DFT results

Compound & Case & Method & Remark & Infrared intensity (per cell, field normal to the surface) [km/mol] \\
\hline
α-cristobalite SiO2(101) slab bearing 4.9 single silanols (≡Si-OH) per square nanometer of surface & band of the Si-O stretch of OH bonded to Si (mixed with the bend of OH bonded to Si; antisymmetric Si-O stretch of OH bonded to Si; 5 modes per cell) at the reacting site before the step Si-O-H* + HfCl4 → Si-O-HfCl3* + HCl (earlier: SiCl4 binds at O-H and loses Cl as HCl, then H2O replaces the grafted group's Cl with OH, releasing HCl (three times)), computational cell 1.6 nm² in area & r2SCAN+rVV10 & not checked against measurements & 300 \\